formula, space group, system, theory, remark, result
reaction Ru(acac)2(CO)2(g) + Al(CH3CH(CH2)CH3)3(g) → RuAl(s) + 9/2 CH3C(CH2)CH3(g) + 6 CO(g) + 5/2 H2(g), -, acac: acetylacetonate, optB88-vdW//rev-vdW-DF2, "this method missed its lab check, putting depositions too far uphill", electronic reaction energy 7.84 eV; reaction free energy with each gas at 1 bar (200 °C) -1.26 eV; reaction free energy with each gas at 1 bar (300 °C) -2.92 eV; reaction free energy with each gas at 1 bar (400 °C) -4.56 eV
monoclinic ZrO2, P2_1/c, "(Nb_Zr–Y_Zr) defect complex, charge -1, spin 1/2, about C1 symmetry, nucleus: O with 1 Nb at 2.02 Å and 2 Zr at 2.09 to 2.14 Å, 2.02 Å from the atom with the most spin", PBEsol on HSE06 geometries, -, isotropic ¹⁷O hyperfine coupling a 3.88 MHz; axial ¹⁷O hyperfine coupling b (A∥ = a + 2b) -3.06 MHz; quadrupole coupling eQVzz/h of ¹⁷O -1.38 MHz; net spin on the atom (in its Voronoi cell) 0.030 electrons